DFT results

BiCuO2 in P21/m, (11-2) surface, ending in BiO over CuO, from the bulk band edges | HSE06 | ionization energy 5.12 eV
Bi2AsS2 in C2/m, (20-1) surface, ending in Bi over S | r²SCAN+rVV10 | surface energy 0.33 J/m²